crystal  symmetry  case  functional  remark  result
diamond cubic Si  Fd3̄m, no. 227  Se on a lattice site paired with Al on a lattice site, M_tot = 0 μ_B at q = +1, M_tot = 1 μ_B at q = 0  r2SCAN + one-dimensional multiphonon theory with HSE06 coupling  from an extrapolated curve; other routes probably dominate; such values missed their lab check badly, and real capture can be far faster  direct multiphonon capture cross-section at 300 K (electron capture at charge +1) 1.4e-14 cm²
the reaction CHNH* → HCN* + H* on Al-terminated NiAl(100)  -  -  rev-vdW-DF2  -  N-H distance in the transition state (breaking bond) 1.67 Å; magnitude of the transition state's imaginary frequency (rigid slab) 912 cm-1; net Bader charge on the adsorbate in the transition state -2.28 e; zero-point correction to the forward barrier -0.20 eV
amorphous InZnO_x (In/Zn = 2/1)  -  O atom (bonded to 2 In and 1 Zn; to 2 In and 2 Zn without the defect; 3.45 Å from the defect) at an O vacancy (charge +2; the missing O was bonded to 3 In; nearest metals In at 2.1 Å, In at 2.5 Å, In at 2.8 Å, Zn at 3.0 Å and Zn at 3.3 Å)  LAK on r2SCAN geometries  such values missed their lab check; a learned potential made the glass; includes a lasting rearrangement of the glass  quadrupole coupling C_Q of ¹⁷O 4.55 MHz
β-Si3N4(0001) with 6.0 OH and 6.0 NH per nm²  -  etch step (*N)Si(OH)3 + H2O(g) → *NH + Si(OH)4(g) (H2O breaking the last Si-N back bond, with a neighbouring group of the surface as the proton's relay; once the site has reacted with 2 H2O), 1.50 nm² cell  r2SCAN+rVV10  not checked against measurements; a better way to the gas may need less; the reference surface relaxed to a lower form; the surface is metastable, as it has a lower form  desorption energy of the gaseous product 1.05 eV
bixbyite In2O3  Ia-3  Ba on In's site, S6-symmetric In site, charge -1, no free-carrier scattering, 1e20 defects/cm³  HSE06 (partly with r2SCAN force constants) + T-matrix and Boltzmann transport  the same calculation in r2SCAN missed its lab check on dopants that give free carriers; the defect's scattering is probably a little low; rough, as an atom is too loosely held to be harmonic  mean phonon-defect scattering rate (0.5 THz) 0.040 ns⁻¹; mean phonon-defect scattering rate (1 THz) 87 ns⁻¹; mean phonon-defect scattering rate (1.5 THz) 5.8 ns⁻¹; mean phonon-defect scattering rate (2 THz) 19 ns⁻¹; mean phonon-defect scattering rate (3 THz) 73 ns⁻¹; mean phonon-defect scattering rate (4 THz) 62 ns⁻¹
COOH(ads) → CO(ads) + OH(ads) on Al/Cu-terminated θ CuAl₂(101)  -  -  rev-vdW-DF2  not checked against measurements  reaction energy (each species adsorbed separately) -0.45 eV
Ir  Fm3̄m, no. 225  K diffusion by exchange with a vacancy, replacing iridium, with an iridium-site vacancy as its partner  RPBE on r2SCAN geometries  the same calculation in r2SCAN missed its lab check on differences between solutes  activation energy of diffusion with equilibrium vacancies 3.11 eV; activation energy of diffusion at a fixed vacancy concentration 1.63 eV
amorphous HfO₂ with a surface OH density of 6.7 nm⁻²  -  band of the Hf-O stretch of OH bonded to two Hf (one mode per cell) at the reacting site after the step O-H* + MoO2Cl2 → O-MoO2Cl* + HCl, simulation cell of 1.2 nm²  PBEsol  not checked against measurements; one small patch, and a learned potential made the glass; the product may have lower forms; less sure, as it couples to atoms that were held  infrared intensity (per cell, field normal to the surface) 9.6 km/mol
cubic BP  -  substitutional Te impurity at the P site, chemical potentials referenced to the elemental phases  rev-vdW-DF2 with HSE06 band edges  not checked against measurements  formation energy with Fermi level in mid gap 3.36 eV; most stable charge with Fermi level in mid gap 1 e
the reaction Ti(N(CH3)2)2Cl* → Ti(N(CH3)2)Cl* + N(CH3)2* on N/Ti-terminated TiN(100)  -  -  rev-vdW-DF2  this method puts whole depositions too far uphill  reaction energy (each species adsorbed separately) 0.90 eV
the reaction H2* → 2 H* on Si-terminated tetragonal WSi2(112) precovered with 9.6 Cl per nm²  -  1.24 nm² cell  r2SCAN+rVV10//rev-vdW-DF2  the same calculation in rev-vdW-DF2 missed its lab check on clean surfaces' barriers; a stray imaginary mode, so a lower structure may lie near; the surface itself rearranges; the layer rearranges into a lower form than its reference; the barrier may be far too high, as the path may not begin at the reactant's lowest pose; the saddle has no imaginary mode on a rigid slab; counts from the reactant's rearranged layer; the search may have missed a lower arrangement of the layer; may include a further rebuilding of the surface; DFT didn't follow the whole path  activation barrier from the adsorbed reactant 0.58 eV
Si-centred dangling bond with C₃ back-bonds near the nitrogen-incorporated SiO₂/4H-SiC polar-face interfaces  -  0.7 Å into the 4H-SiC from interface 1, the Si face, (0001), of 4H-SiC against nitrided SiO2, total charge 0, reaction: Si-H + HCl → Si-Cl + H2  r2SCAN+rVV10 + transition-state theory with a kT/h prefactor  one path at one site in one model; the products have a lower arrangement; not checked against measurements  log10 of the zero-point-corrected reverse rate per second (at 125 °C) -1.0; log10 of the zero-point-corrected reverse rate per second (at 400 °C) 4.9
ferroelectric LiTaO₃  -  interstitial Ag atom  r2SCAN  a lower state may be missing; the spin is unsure; the guest may have taken a host atom's site  local moment on the Ag atom (charge +3, in its PAW sphere) 0.72 μB; local moment on the Ag atom (charge +2, in its PAW sphere) 0.44 μB
amorphous phase of In-Ga-Zn-O with 3:2:1 cation stoichiometry  -  O atom (bonded to 3 In and 1 Ga at 1.92 to 2.43 Å), defect-free quenched configuration #7  r2SCAN with semicore states  such values missed their lab check; a learned potential made the glass  quadrupole coupling C_Q of ¹⁷O -3.02 MHz
amorphous InGaO_x (In/Ga = 1/5)  -  Ga atom (with a share of the trapped electrons; neighbours O at 1.89, 1.91 and 1.94 Å; nearest metal Ga at 2.41 Å; 4.45 Å from the defect) at interstitial H (charge -1; as a hydroxyl; nearest metals Ga at 2.3 Å, Ga at 2.5 Å, Ga at 2.6 Å, Ga at 2.7 Å and Ga at 2.7 Å)  HSE06 ΔSCF on r2SCAN geometries  not checked against measurements; a learned potential made the glass; metals trap two of the electrons, and in HSE06 such forms are almost never as stable as charge +1; includes a lasting rearrangement of the glass; without the cell's charged background, about 0.2 eV higher per unit of positive charge  core-level Ga 2p binding-energy shift (relative to its element's mean in the defect-free film) -0.66 eV
bimolecular gas-phase exchange ScHCl₂ + AlH₃ → ScH₂Cl + AlH₂Cl  -  -  CCSD(T)//ωB97X-D3(BJ)  not checked against measurements  reaction enthalpy at 298 K 67.5 kJ/mol